Ni₃O₄(OH)₂ (P1̄)
functional: r2SCAN+rVV10
mass per unit volume: 4.77 g/cm^3
E_hull (compound itself excluded from the hull): 49 meV/atom
cohesive energy Ec: 4.35 eV/atom
DOS at EF: 0.21 per eV per atom

LaCuAs₂ (P4/nmm)
functional: r2SCAN
mass per unit volume: 7.00 g/cm^3
E_hull (compound itself excluded from the hull): 6 meV/atom
cohesive energy Ec: 4.38 eV/atom
DOS at EF: 0.23 per eV per atom

CsV₂HS₂ (Cmcm)
functional: r2SCAN+rVV10
mass per unit volume: 3.18 g/cm^3
E_hull (compound itself excluded from the hull): 454 meV/atom
cohesive energy Ec: 3.87 eV/atom

BaCaCdSb₂ (Cmc2₁)
functional: PBE
mass per unit volume: 5.25 g/cm^3
E_hull (compound itself excluded from the hull): -42 meV/atom
cohesive energy Ec: 2.88 eV/atom